With r2SCAN+rVV10, we obtain for Pm-3m Rb3AuO(100) on I-4 ZnGa2Se4(100) a work of separation of 1.38 J m⁻², a smallest cross-interface atomic separation of 1.76 Å and an interfacial dipole of -2.89 eV.
With r2SCAN+rVV10, we obtain for CaCd2As2 (0001) (P-3m1) with a Ge2Sb2Te5 (0001) (P-3m1) overlayer a work of separation of 0.50 J m⁻², a smallest cross-interface atomic separation of 2.99 Å and an interfacial dipole of 0.46 eV.
Calculations on La2O3 (0001) (P-3m1) with an Ag2SiS3 (10-1) (P21/c) overlayer with r2SCAN+rVV10 yield a work of separation of 0.69 J m⁻², a smallest cross-interface atomic separation of 1.65 Å and an interfacial dipole of 1.14 eV.
With r2SCAN+rVV10, we obtain for LaLuO3 (100) (Pnma) with a CuAlS2 (101) (I-42d) overlayer a work of separation of 1.56 J m⁻², a smallest cross-interface atomic separation of 1.74 Å and an interfacial dipole of 2.31 eV.